{"compound": "W3Ta5(214) slab", "space_group": "P4/mmm, No. 123", "method": "r2SCAN+rVV10", "specific surface energy [J/m2]": 3.6}
{"compound": "SnIn4Se4", "space_group": "Pa-3, No. 205", "system": "Pd at an interstitial site (Pd_i)", "method": "r2SCAN, against HSE06's band edges", "donor level below the CBM [eV]": 0.99, "depth of the defect's deepest level from the nearer band edge [eV]": 0.63}
{"compound": "β-tantalum oxide nitride", "method": "r2SCANh", "heat of formation [eV per atom]": -2.2}
{"compound": "AlAsSe3", "space_group": "Cmc21, No. 36", "method": "rev-vdW-DF2", "net magnetization [μB per atom]": 0.0}
{"compound": "ZnNi2La2", "space_group": "Immm, No. 71", "method": "PBEsol", "surface energy of the most stable facet and termination [J/m2]": 0.92, "work function Φ for the most stable facet and termination [eV]": 2.43}
{"compound": "SmAgO2", "space_group": "R-3m", "method": "HSE06 with spin-orbit coupling where it matters, over all directions", "remark": "without spin-orbit coupling", "average electron effective mass [m0]": 0.61}
{"compound": "Ba2Ga3Ge", "space_group": "Fmmm", "method": "r2SCAN", "mass density [g/cc]": 5.44, "decomposition energy ΔEd (compound minus competing phases) [meV per atom]": -11, "crystal binding energy relative to isolated atoms [eV per atom]": 3.38, "total DOS at the Fermi energy [per eV per atom]": 0.33}
{"compound": "TiNi2Cu", "space_group": "Pmmn", "system": "(102) surface, no spin", "method": "r2SCAN", "vacuum work function [eV]": 4.5}
{"compound": "ZrCoZn", "space_group": "Imma", "method": "r2SCAN", "B0 [GPa]": 123}
{"compound": "Ti2ZrGe(010) slab", "space_group": "Cmcm, No. 63", "method": "learned potential, on a structure that it relaxed and DFT didn't", "F adsorption energy from a machine-learned potential (geometry optimized with that potential, not DFT) [eV]": -2.08}
{"compound": "Y2Cd", "space_group": "I4/mmm", "method": "r2SCAN+rVV10", "B0 [GPa]": 53}
{"compound": "gamma-Nb4N3(100) slab", "method": "r2SCAN", "remark": "on (100), with the saddle 0.09 eV below the gas", "dissociative adsorption barrier of gas-phase H2 (r2SCAN) [eV]": 0}